Calculated properties

Formula  Space group  System  Theory  Result
WN (tungsten mononitride)  -  (101̄0) thin film, about 8 Å thick, with Ga for the outermost W  DFT-PBEsol  calculated band gap 0.00 eV
CSi7  P3m1  -  DFT-PBEsol  cell volume per atom 17.5 Å³/atom